Computed values

Compound; Space group; Method; Remark; Result
Be2 Lu1 Pt3; P6/mmm; r²SCAN; -; K0 185 GPa
Na2Pd9Hg; P4/mmm; r²SCAN; the magnetic order is undecided; "maximum on-site magnetic moment 0.18 μB; volume magnetization μ0M 0.07 T; magnitude of the spin polarisation P at the Fermi energy 8 %; energetic preference for ferromagnetism over the lowest-lying alternative ordering 0.0 meV per magnetic atom"